Calculated properties

Sr<sub>2</sub>PtCuP<sub>2</sub> (Amm2, No. 38) by SCAN (remark: doubtful) → density of states within about 0.4 eV of the Fermi level 0.277 states/eV per atom
LaErIr<sub>2</sub>Al (C2, No. 5) by v2-sregTM → density of states within about 0.4 eV of the Fermi level 1.237 states/eV per atom, spin polarisation near the Fermi level -55.43 %, largest spin moment on one atom 2.808 μB
La4Al4SeS (C2/m) by PBEsol+D3(BJ) → density of states within about 0.4 eV of the Fermi level 0.430 states/eV per atom
BaSrInGaAl2 (Imm2) by LDA → density of states within about 0.4 eV of the Fermi level 0.392 states/eV per atom